first transition state for acid hydrolysis with H3O⁺ of the Si-O bond between SiF3 and OSiH3 in a SiO2 cluster model, in water, 6 further explicit waters, etchant at 1 mol/L, associative path; at this point: Si-O forms by ωB97M-V/SMD//B3LYP-D4 → Wiberg bond order (WBO) of the silicon–oxygen bond to the leaving group 0.77, IAO net charge q(Si) of the central atom 2.07 e, IAO charge q(O) of the leaving atom -1.02 e, Si-O Wiberg bond order (forming bond) 0.24
elementary step *SiH2Br2 → *SiHBr2 + *H over Sc/Si-terminated ScSi(010) (lattice parameters ordered c < a < b) by harmonic transition-state theory on r2SCAN+rVV10//rev-vdW-DF2 (remark: the same calculation in rev-vdW-DF2 missed its lab check on barriers; an adsorbate has partly split; it probably has a faster way to split; further bonds break past the saddle) → log10 of the forward rate constant in s⁻¹ at 200 °C 6.3, log10 of the forward rate constant in s⁻¹ at 300 °C 7.5, log10 of the forward rate constant in s⁻¹ at 400 °C 8.4, log10 of the reverse rate coefficient in s⁻¹ per surface site at 300 °C, for unit coverages of the reacting species 13.1
clean W(110) single-crystal surface, ordered monolayer of the thiol C18H38S (R-SH → RS* + ½ H2, R = octadecyl), 4.72 molecules per nm², 1 per cell by BEEF-vdW on rev-vdW-DF2 geometries (remark: this kind of calculation missed its lab check; such changes were mostly too negative) → ΔΦ -2.05 eV
a shorted capacitor of polar (Pca21) ZrO2 (001) between N-ended ZrN(111) electrodes, 8 cation planes thick, rock-salt ZrN strained to fit the film, single domain, polarization counted from cubic fluorite by r2SCAN+rVV10 (remark: not checked against measurements; the electrode is strained by up to 6.2%; an electrode reconstructed; an interface reacted) → zero-field surface-normal polarization of the local structure at mid-thickness (cubic fluorite taken as P = 0) 46.0 μC/cm², electric flux density at the center of the film 44.1 μC/cm², out-of-plane strain ε33 at the film's midplane (reference: bulk at the same in-plane lattice) 0.0 %
cubic yttrium oxide, defect pair of an oxygen self-interstitial and hafnium incorporated on the yttrium sublattice, charge 0, spin 1/2, on the Y site with 6 O at a mean 2.28 Å, about C1 symmetry, nucleus: Y with 7 O at 2.24 to 2.49 Å, 2.29 Å from the atom with the most spin by r2SCAN on HSE06 geometries (remark: this charge is never the stable one) → spin-up minus spin-down electron count in the atom's Voronoi cell -0.005 electrons
a Ga vacancy near the interface of SiO2 on the polar faces of GaN, 6.0 Å into the GaN from interface 1, the Ga face, (0001), of GaN against SiO2, at a site bonded to 4 N, Fermi level at the VBM of GaN, against α-Ga by HISS (remark: one site in one model; the defect moves or rebonds away from this site; not converged with the cell's size; an unsure charge correction; a hybrid's energy for a metal is a doubtful reference; not checked against measurements) → E_f (q = +4) 3.48 eV, E_f (q = +3) 4.10 eV
a-In–Ga–Zn–O with cation ratio In:Ga:Zn = 2:3:1, Zn atom (bonded to 4 O at 1.90 to 2.19 Å), defect-free, quenched sample 6 by HSE06 on r2SCAN geometries (remark: such values missed their lab check; a learned potential made the glass) → ⁶⁷Zn NMR quadrupolar coupling parameter C_Q 30.1 MHz
near-interface Ga vacancy, Al2SiO5 on (0001) GaN, 1.5 Å into the GaN from interface 2, the N face, (000-1), of GaN against Al2SiO5, at a site bonded to 4 N by r2SCAN meta-GGA (remark: one site in one model; shallow levels aren't counted; the defect moves or rebonds away from this site; includes a wider rearrangement of the stack) → stable charge state at the VBM of GaN 3 e, stable charge state at the CBM of GaN -2 e
a-In–Ga–Zn–O with cation ratio In:Ga:Zn = 1:1:2, Zn atom (bonded to 4 O; 3.72 Å from the defect) at an O vacancy (charge +2; the missing O was bonded to 1 Ga and 3 Zn; nearest metals Zn at 2.2 Å, Zn at 2.3 Å, Zn at 2.3 Å, Ga at 2.7 Å and Zn at 3.2 Å) by HSE06 on r2SCAN geometries (remark: such values missed their lab check; a learned potential made the glass) → ⁶⁷Zn NMR quadrupolar coupling parameter C_Q 12.6 MHz
amorphous indium-gallium oxide (3:1 In:Ga), O atom (bonded to 3 In; to 4 In without the defect; 2.75 Å from the defect) at an O vacancy (charge +2; the missing O was bonded to 4 In; nearest metals In at 2.2 Å, In at 2.4 Å, In at 2.7 Å, In at 2.7 Å and In at 3.3 Å) by HSE06 on r2SCAN geometries (remark: such values missed their lab check; a learned potential made the glass; includes a lasting rearrangement of the glass) → ¹⁷O quadrupole coupling C_Q (eQV_zz/h) 4.33 MHz
Al diffusion along the [1-210] symmetric tilt boundary with a (20-21) boundary plane in hcp Ru by DFT (PBEsol) (remark: the same calculation in r2SCAN missed its lab check) → diffusion activation energy along [1-210], including any defect formation 3.20 eV, diffusion activation energy along [10-1-4], including any defect formation 4.75 eV, minimum activation energy over directions, referenced to bulk diffusion -1.84 eV, lowest grain-boundary diffusion activation energy relative to bulk, including the segregation energy -2.47 eV
amorphous gallium-zinc oxide (1:5 Ga:Zn), O atom (bonded to 4 Zn; 2.93 Å from the defect) at an O vacancy holding one H (charge +1; as H on metal; the missing O was bonded to 4 Zn; nearest metals Zn at 1.6 Å, Zn at 2.0 Å, Zn at 2.1 Å, Zn at 2.9 Å and Zn at 3.5 Å) by r2SCAN meta-GGA (remark: such values missed their lab check; a learned potential made the glass) → ¹⁷O quadrupole coupling C_Q (eQV_zz/h) 1.55 MHz, electric-field-gradient (EFG) asymmetry η 0.57
uncovered (110) face of molybdenum, band of the antisymmetric Mo-O stretch of O bonded to C and three Mo (mixed with the skeletal bend at Mo bonded to 10 Mo and O; one mode per cell) at the reacting site before the step OMe* + H* → MeOH (earlier: MeOH dissociates at a bond to H), 1.1 nm² cell by r2SCAN+rVV10 → mean bond length ⟨r⟩ of the stretching bonds 2.205 Å, interatomic force constant along the bond axis, from the Cartesian Hessian 4.4 eV/Å², contribution of the assigned motion to the band 63 %
La-doped monoclinic HfO2 (P21/c) with La on 6.25% of cation sites and charge-compensating vacancies on 1.56% of O sites, clamped to the polar phase's (111) plane at +3% biaxial strain, in its own lowest orientation, one quasi-random Hf30La2O63 cell by r2SCAN+rVV10 → average Bader charge per La atom 2.13 e, average Bader charge per Hf atom 2.72 e, average Bader charge per O atom -1.36 e
α-quartz silica in P3_221, defect pair of lithium in an interstitial position and aluminum incorporated on the silicon sublattice, charge +1, spin 1/2, about C1 symmetry, nucleus: Si with 4 O at 1.59 to 1.69 Å, 1.69 Å from the atom with the most spin by DD-PBE0 on HSE06 geometries (remark: HSE06, which gave the structure, may spread the hole too far) → spin-up minus spin-down electron count in the atom's Voronoi cell -0.012 electrons
RhSi in Pnma, Mg on Si's site by r2SCAN meta-GGA → q_Bader(Mg) 1.58 e, magnetic moment on the Mg atom 0 μB, relaxation volume ΔV_rel 4.2 Å3, d_min(Mg-Rh) 2.51 Å, d_min(Mg-Si) 2.71 Å
gas-phase protolysis WH2Cp2 + CH3SH → WH(CH3S)Cp2 + H2 by transition-state theory with Eckart tunneling on ωB97M-V//ωB97X-D3(BJ) (remark: this method missed its lab check on rates) → log₁₀ reaction probability per collision (100 °C, high-pressure limit) -33.8, log₁₀ reaction probability per collision (200 °C, high-pressure limit) -27.7, log₁₀ reaction probability per collision (300 °C, high-pressure limit) -23.6, log₁₀ reaction probability per collision (400 °C, high-pressure limit) -20.8
β-gallium oxide, defect pair of titanium incorporated on the gallium sublattice and silicon incorporated on the gallium sublattice, charge +1, spin 1/2, on the Ga site with 4 O at a mean 1.84 Å and the Ga site with 6 O at a mean 2.00 Å, about Cs symmetry, nucleus: O with 2 Ga at 1.85 Å and 1 Ti at 1.96 Å, 1.96 Å from the atom with the most spin by r2SCAN on HSE06 geometries → ¹⁷O nuclear quadrupole coupling e²Qq/h 4.93 MHz, spin-up minus spin-down electron count in the atom's Voronoi cell -0.007 electrons
carbon at a coherent Σ3 (111)[1-10] twin boundary in face-centered cubic iridium, interstitial, 1.3 solute atoms per nm² by r2SCAN + Landauer transport (remark: this method missed its lab check on pure metals' clean boundaries; the solute hardly binds there; the solute's site lies off the boundary plane; may not be converged) → solute-induced increase in specific grain boundary resistance 0.0352 fΩ m², AR 0.133 fΩ m², average electron reflection coefficient 20.1 %, Landauer–Büttiker conductance per unit area 1.512 ×10¹⁵ S/m²
hydroxylated (0001)-oriented α-Al2O3 slab with 5.1 singly coordinated and 5.1 bridging OH groups per nm², C atom (bonded to 2 H, O and C) of intact adsorbed EtOH, coverage 0.73 per nm² by HSE06 ΔSCF on r2SCAN+rVV10 geometries (remark: not checked against measurements; a bond of the surface opens) → C 1s binding energy shift relative to gas-phase C2H5OH (C bonded to 2 H, O and C) 1.05 eV
reaction Al(N(CH3)2)(iPr-amd)* → Al(N(CH3)2)* + iPr-amd* on Al-terminated NiAl(100), iPr-amd: N,N'-diisopropylacetamidinate by rev-vdW-DF2 (remark: this method puts whole depositions too far uphill) → reaction energy for separately adsorbed reactants and products -0.58 eV
I(ads) on TaSi2(10-12) (Si termination, N(CH3)2 precoverage 3.9 nm⁻²), 1.53 nm² cell by RPBE//rev-vdW-DF2 (remark: the same calculation in rev-vdW-DF2 missed its lab check on clean surfaces; the surface itself rearranges) → coverage-induced change in adsorption energy from the clean surface (positive if weaker) 0.43 eV
vacant O site near the interface of SiO2 on the (001) surface of Si0.5Ge0.5 strained to Si, 5.6 Å into the amorphous SiO2 from interface 1, at a site bonded to 2 Si, Fermi level at the VBM of Si0.5Ge0.5, against O2 molecules by HISS (remark: one site in one model; not checked against measurements) → E_f (q = 0) 6.40 eV
a-In–Ga–Zn–O with cation ratio In:Ga:Zn = 1:3:6, O atom (bonded to 1 Ga and 2 Zn; to 1 Ga and 3 Zn without the defect; 1.94 Å from the defect) at interstitial H (charge +1; as a hydroxyl; nearest metals Ga at 2.4 Å, Zn at 2.6 Å, Zn at 2.6 Å, Ga at 2.8 Å and Zn at 3.1 Å) by r2SCAN meta-GGA (remark: not checked against measurements; a learned potential made the glass; without the cell's charged background, about 0.2 eV higher per unit of positive charge; with the core hole its sign may differ) → initial-state O 1s core-level shift (CLS) from the mean O binding energy in the defect-free film 0.39 eV, initial-state contribution to the O 1s binding energy shift, referenced to the same atom with no defect present 0.04 eV